{"formula": "aqueous Si–N hydrolysis of the Si(OH)₃-NH₂ cluster model of SiN_x with water as the attacking species", "case": "no further explicit waters, etchant at 1 mol/L, associative path", "xc": "ωB97M-V/SMD//B3LYP-D4", "remark": "this method missed its lab check", "G_rel of the reactant complex (RC) at 25 °C, with the infinitely separated reactants set to zero [kJ mol⁻¹]": 7.2, "free energy of TS1 (Si–O formation with H transfer) relative to the isolated reactants at 25 °C [kJ mol⁻¹]": 90.2, "G_rel of the intermediate (adduct, 25 °C, separated reactants as reference) [kJ mol⁻¹]": -11.9, "Gibbs energy of the Si–N cleavage transition state (TS2) at 25 °C measured from the reactants at infinite separation [kJ mol⁻¹]": -2.3, "Gibbs energy ΔG of the post-reactive complex relative to the reactants at infinite separation (25 °C) [kJ mol⁻¹]": -39.4}
{"formula": "SiF₂-Si bond cleavage on model Si(100) (edge of a Si10 cage, H caps, etchant: HF₂⁻, solvent: water)", "case": "3 further explicit waters, etchant at 1 mol/L, associative path", "xc": "LC-ωPBE-D3(BJ)/SMD//B3LYP-D4", "remark": "this method missed its lab check", "G_rel of the reactant complex (RC) at 25 °C, with the infinitely separated reactants set to zero [kJ mol⁻¹]": 31.2, "Gibbs free energy of the first transition state (Si-F bond formation) relative to the separated reactants at 25 °C [kJ mol⁻¹]": 33.8, "relative free energy ΔG of the adduct IM1 at 25 °C (separated reactants taken as zero) [kJ mol⁻¹]": 3.7, "Gibbs energy of the 2nd intermediate with respect to the infinitely separated reactants at 25 °C (bond ruptured, new group attached to the centre) [kJ mol⁻¹]": 64.2, "G(TS3, H transfer) − G(isolated reactants) at 25 °C [kJ mol⁻¹]": 57.4, "Gibbs energy ΔG of the post-reactive complex relative to the reactants at infinite separation (25 °C) [kJ mol⁻¹]": -99.9}
{"formula": "aqueous-phase Si–O bond scission in the SiO₂ cluster model Si(OH)₃-OSiH₃ by HO₂⁻ without O–O cleavage in the anion", "case": "3 further explicit waters, etchant at 1 mol/L, associative path", "xc": "PBE0-D3(BJ)/SMD//B3LYP-D4", "remark": "this method missed its lab check", "G_rel of the reactant complex (RC) at 25 °C, with the infinitely separated reactants set to zero [kJ mol⁻¹]": -22.9, "Gibbs free energy of the first transition state (Si-O bond formation) relative to the separated reactants at 25 °C [kJ mol⁻¹]": 22.7, "G_rel of the intermediate (adduct, 25 °C, separated reactants as reference) [kJ mol⁻¹]": 8.4, "Gibbs energy of the Si–O cleavage transition state (TS2) at 25 °C measured from the reactants at infinite separation [kJ mol⁻¹]": 46.6, "Gibbs energy ΔG of the post-reactive complex relative to the reactants at infinite separation (25 °C) [kJ mol⁻¹]": -0.1}
{"formula": "the aqueous cleavage of the Si-Si bond of SiH-Si across the dimer of a nine-atom cage cut from Si(100) and capped with H (a cluster model of silicon) by HF2⁻", "case": "3 further explicit waters, etchant at 1 mol/L, associative path", "xc": "LC-ωPBE-D3(BJ)/SMD//B3LYP-D4", "remark": "this method missed its lab check", "G_rel of the reactant complex (RC) at 25 °C, with the infinitely separated reactants set to zero [kJ mol⁻¹]": 28.9, "Gibbs free energy of the first transition state (Si-F bond formation) relative to the separated reactants at 25 °C [kJ mol⁻¹]": 78.0, "relative free energy ΔG of the adduct IM1 at 25 °C (separated reactants taken as zero) [kJ mol⁻¹]": 71.7, "Gibbs energy of the 2nd intermediate with respect to the infinitely separated reactants at 25 °C (bond ruptured, new group attached to the centre) [kJ mol⁻¹]": 95.8, "G(TS3, H transfer) − G(isolated reactants) at 25 °C [kJ mol⁻¹]": 93.2, "Gibbs energy ΔG of the post-reactive complex relative to the reactants at infinite separation (25 °C) [kJ mol⁻¹]": -39.5}
{"formula": "aqueous cleavage of the Si-O bond of Si(OH)-O at a corner of the cube Si8O12, whose other corners bear H (a cluster model of SiO2) by water", "case": "3 further explicit waters, in pure water, associative path", "xc": "ωB97M-V/SMD//B3LYP-D4", "remark": "this method missed its lab check", "G_rel of the reactant complex (RC) at 25 °C, with the infinitely separated reactants set to zero [kJ mol⁻¹]": 12.9, "Gibbs free energy of the first transition state (Si-O bond formation) relative to the separated reactants at 25 °C [kJ mol⁻¹]": 57.6, "G_rel of the intermediate (adduct, 25 °C, separated reactants as reference) [kJ mol⁻¹]": 56.6, "G_rel of the second TS (Si–O bond rupture with 4 H transfers, 25 °C, isolated reactants = 0) [kJ mol⁻¹]": 97.9, "Gibbs energy ΔG of the post-reactive complex relative to the reactants at infinite separation (25 °C) [kJ mol⁻¹]": 18.3}
{"formula": "aqueous cleavage of the Si-H bond of Si(OSiH3)(SiH3)(OH)-H (a cluster model of silicon with oxygen) by F⁻", "case": "3 further explicit waters, etchant at 1 mol/L, associative path", "xc": "PBE0-D3(BJ)/SMD//B3LYP-D4", "remark": "this method missed its lab check", "G_rel of the reactant complex (RC) at 25 °C, with the infinitely separated reactants set to zero [kJ mol⁻¹]": 23.1, "Gibbs free energy of the first transition state (Si-F bond formation) relative to the separated reactants at 25 °C [kJ mol⁻¹]": 41.2, "G_rel of the intermediate (adduct, 25 °C, separated reactants as reference) [kJ mol⁻¹]": 26.8, "relative Gibbs free energy of transition state 2 at 25 °C (Si–H bond cleavage plus 2 H transfers, separated reactants = 0) [kJ mol⁻¹]": 61.9, "Gibbs energy ΔG of the post-reactive complex relative to the reactants at infinite separation (25 °C) [kJ mol⁻¹]": -62.5}
{"formula": "F⁻ attack on Si(OH)F₂-CH₂SiH₃ (a cluster representing SiC or SiCO) with Si–C cleavage in water", "case": "3 further explicit waters, etchant at 1 mol/L, associative path", "xc": "DLPNO-CCSD(T)/CBS//B3LYP-D4 plus ωB97M-V/SMD solvation", "remark": "this method missed its lab check", "G_rel of the reactant complex (RC) at 25 °C, with the infinitely separated reactants set to zero [kJ mol⁻¹]": 15.9, "Gibbs free energy of the first transition state (Si-F bond formation) relative to the separated reactants at 25 °C [kJ mol⁻¹]": 28.1, "G_rel of the intermediate (adduct, 25 °C, separated reactants as reference) [kJ mol⁻¹]": 3.7, "Gibbs energy of the second transition state relative to the separated reactants (Si-O forms, Si-C breaks and H transfer, 25 °C) [kJ/mol]": 148.2, "Gibbs energy ΔG of the post-reactive complex relative to the reactants at infinite separation (25 °C) [kJ mol⁻¹]": -88.9}
{"formula": "the aqueous cleavage of the Si-C bond of SiF3-CH3 (a cluster model of a low-k organosilicate) by HF", "case": "no further explicit waters, etchant at 1 mol/L, direct path with no adduct", "xc": "r²SCAN-D4/SMD//B3LYP-D4", "remark": "this method missed its lab check", "G_rel of the reactant complex (RC) at 25 °C, with the infinitely separated reactants set to zero [kJ mol⁻¹]": 19.7, "Gibbs energy of the transition state relative to the separated reactants (Si-F forms, Si-C breaks and H transfer, 25 °C) [kJ/mol]": 150.3, "Gibbs energy ΔG of the post-reactive complex relative to the reactants at infinite separation (25 °C) [kJ mol⁻¹]": -80.8}
{"formula": "the aqueous cleavage of the Si-N bond of Si(NH2)2F-NHSiH3 (a cluster model of silicon nitride) by HF2⁻", "case": "6 further explicit waters, etchant at 1 mol/L, associative path", "xc": "ωB97M-V/C-PCM//B3LYP-D4", "remark": "this method missed its lab check", "G_rel of the reactant complex (RC) at 25 °C, with the infinitely separated reactants set to zero [kJ mol⁻¹]": 38.4, "Gibbs free energy of the first transition state (Si-F bond formation) relative to the separated reactants at 25 °C [kJ mol⁻¹]": 55.1, "relative free energy ΔG of the adduct IM1 at 25 °C (separated reactants taken as zero) [kJ mol⁻¹]": -19.0, "free energy of intermediate 2 (an adduct) with respect to the isolated reactants at 25 °C [kJ mol⁻¹]": 27.2, "G(TS3, H transfer) − G(isolated reactants) at 25 °C [kJ mol⁻¹]": 37.4, "Gibbs energy ΔG at 25 °C of the third intermediate (an adduct) referenced to infinitely separated reactants [kJ mol⁻¹]": 14.6}
{"formula": "cleavage of the Al–O bond by NH₃ in water for the Al(OH)₂(H₂O)-OAl(OH)₂(H₂O) cluster model of Al₂O₃", "case": "3 further explicit waters, etchant at 1 mol/L, a path on which the metal first binds the new group", "xc": "PBE0-D3(BJ)/SMD//B3LYP-D4", "remark": "this method missed its lab check; includes the metal's uptake of water; the metal may hold too few waters; forms with a further bridge, which can be much lower, were left out", "G_rel of the reactant complex (RC) at 25 °C, with the infinitely separated reactants set to zero [kJ mol⁻¹]": -33.7, "Gibbs free energy of the first transition state (Al-N bond formation) relative to the separated reactants at 25 °C [kJ mol⁻¹]": 9.0, "free energy at 25 °C of the intermediate with the bond unbroken and a new non-aqua ligand on the metal centre, relative to the isolated reactants [kJ mol⁻¹]": -17.2, "Gibbs energy of the Al–O cleavage transition state (TS2) at 25 °C measured from the reactants at infinite separation [kJ mol⁻¹]": 19.8, "Gibbs energy ΔG of the post-reactive complex relative to the reactants at infinite separation (25 °C) [kJ mol⁻¹]": 1.2}
{"formula": "the aqueous cleavage of the Si-O bond of Si(OH)2F-OSiH3 (a cluster model of SiO2) by H2SO4", "case": "3 further explicit waters, etchant at 1 mol/L, its parts already together, associative path", "xc": "ωB97M-V/SMD//B3LYP-D4", "remark": "this method missed its lab check", "G_rel of the reactant complex (RC) at 25 °C, with the infinitely separated reactants set to zero [kJ mol⁻¹]": 23.9, "Gibbs free energy of the first transition state (Si-O bond formation) relative to the separated reactants at 25 °C [kJ mol⁻¹]": 41.9, "relative free energy ΔG of the adduct IM1 at 25 °C (separated reactants taken as zero) [kJ mol⁻¹]": 39.4, "relative Gibbs energy of TS2 (hydrogen transfer, 25 °C, separated reactants as zero) [kJ mol⁻¹]": 71.1, "free energy of intermediate 2 (an adduct) with respect to the isolated reactants at 25 °C [kJ mol⁻¹]": 66.9, "G_rel of the 3rd TS (Si-O bond-breaking step, T = 25 °C, zero at isolated reactants) [kJ mol⁻¹]": 68.4}
{"formula": "cleavage of the Ga–As bond by HBr in water for the Ga(OH)₂(H₂O)-AsH₂ cluster model of GaAs", "case": "3 further explicit waters, etchant at 1 mol/L, its parts already together, a path on which the metal first binds the new group", "xc": "PBE0-D3(BJ)/SMD//B3LYP-D4", "remark": "this method missed its lab check; includes the metal's uptake of water; the metal may hold too few waters", "G_rel of the reactant complex (RC) at 25 °C, with the infinitely separated reactants set to zero [kJ mol⁻¹]": -29.4, "Gibbs free energy of the first transition state (Ga-Br bond formation) relative to the separated reactants at 25 °C [kJ mol⁻¹]": -13.7, "relative free energy ΔG of IM1 at 25 °C (bond still intact, new ligand other than water at the metal centre, separated reactants taken as zero) [kJ mol⁻¹]": -51.4, "relative Gibbs energy of TS2 (hydrogen transfer, 25 °C, separated reactants as zero) [kJ mol⁻¹]": 17.5, "relative free energy of the bond-intact second intermediate bearing a new non-aqua ligand on the metal (25 °C, sum of isolated reactants set to zero) [kJ mol⁻¹]": -8.2, "Gibbs energy ΔG of the post-reactive complex relative to the reactants at infinite separation (25 °C) [kJ mol⁻¹]": -26.9}
{"formula": "reaction in which aqueous peracetic acid oxidizes the germanium–hydrogen bond of the Ge(SiH₃)₂(OH)-H cluster model for SiGe", "case": "3 further explicit waters, etchant at 1 mol/L, one-step oxidation", "xc": "ωB97M-V/C-PCM//B3LYP-D4", "remark": "this method missed its lab check", "G_rel of the reactant complex (RC) at 25 °C, with the infinitely separated reactants set to zero [kJ mol⁻¹]": 25.8, "Gibbs energy ΔG of the post-reactive complex relative to the reactants at infinite separation (25 °C) [kJ mol⁻¹]": -364.1}
{"formula": "aqueous-phase HF₂⁻-induced scission of the silicon–nitrogen bond in SiH₂(NH₂)-NHSiH₃ (a cluster representing hydrogen-rich nitride or polysilazane)", "case": "3 further explicit waters, etchant at 1 mol/L, associative path", "xc": "r²SCAN-D4/SMD//B3LYP-D4", "remark": "this method missed its lab check", "G_rel of the reactant complex (RC) at 25 °C, with the infinitely separated reactants set to zero [kJ mol⁻¹]": 18.0, "Gibbs free energy of the first transition state (Si-F bond formation) relative to the separated reactants at 25 °C [kJ mol⁻¹]": 30.6, "relative free energy ΔG of the adduct IM1 at 25 °C (separated reactants taken as zero) [kJ mol⁻¹]": -39.7, "Gibbs free energy of TS2 (Si–F bond formation) relative to the separated reactants at 25 °C [kJ mol⁻¹]": 3.7, "free energy of intermediate 2 (an adduct) with respect to the isolated reactants at 25 °C [kJ mol⁻¹]": -18.4, "G(TS3, H transfer) − G(isolated reactants) at 25 °C [kJ mol⁻¹]": -12.7}
{"formula": "the aqueous cleavage of the Si-O bond of Si(OH)-O at a bridgehead of the cage Si(OSiH2O)3SiH (a cluster model of SiO2) by HF2⁻", "case": "3 further explicit waters, etchant at 1 mol/L, associative path", "xc": "r²SCAN-D4/SMD//B3LYP-D4", "remark": "this method missed its lab check", "G_rel of the reactant complex (RC) at 25 °C, with the infinitely separated reactants set to zero [kJ mol⁻¹]": 10.1, "Gibbs free energy of the first transition state (Si-F bond formation) relative to the separated reactants at 25 °C [kJ mol⁻¹]": 39.3, "G_rel of the intermediate (adduct, 25 °C, separated reactants as reference) [kJ mol⁻¹]": 25.0, "Gibbs free energy of TS2 (Si–O bond cleavage with H transfer) relative to the separated reactants at 25 °C [kJ mol⁻¹]": 30.8, "Gibbs energy ΔG of the post-reactive complex relative to the reactants at infinite separation (25 °C) [kJ mol⁻¹]": -1.5}
{"formula": "Si–Si backbond rupture by F⁻ in an aqueous medium at a Si(100) site modeled as Si(OH)F-Si on an edge of a Si10 cage with H termination", "case": "3 further explicit waters, etchant at 1 mol/L, associative path", "xc": "PBE0-D3(BJ)/SMD//B3LYP-D4", "remark": "this method missed its lab check", "G_rel of the reactant complex (RC) at 25 °C, with the infinitely separated reactants set to zero [kJ mol⁻¹]": 12.4, "relative free energy ΔG of the adduct IM1 at 25 °C (separated reactants taken as zero) [kJ mol⁻¹]": 11.8, "Gibbs energy of the 2nd intermediate with respect to the infinitely separated reactants at 25 °C (bond ruptured, new group attached to the centre) [kJ mol⁻¹]": 22.7, "G(TS3, H transfer) − G(isolated reactants) at 25 °C [kJ mol⁻¹]": 24.2, "Gibbs energy ΔG of the post-reactive complex relative to the reactants at infinite separation (25 °C) [kJ mol⁻¹]": -64.8}